{"formula": "a-InGaZnO4 at a low density of 4.75 g/cm³", "case": "O atom (of a hydroxyl; neighbours Zn at 2.02 Å (which has 4 O), Zn at 2.12 Å (4 O), In at 2.15 Å (5 O); H at 0.978 Å; 0.98 Å from the defect) at interstitial H (charge +1; as a hydroxyl; nearest metals Zn at 2.3 Å, Zn at 2.4 Å, In at 2.6 Å, Zn at 2.7 Å and Ga at 2.9 Å)", "xc": "HSE06 on r²SCAN geometries", "remark": "such values missed their lab check; a learned potential made the glass", "¹⁷O QCC (C_Q) [MHz]": -5.71, "quadrupolar asymmetry": 0.72}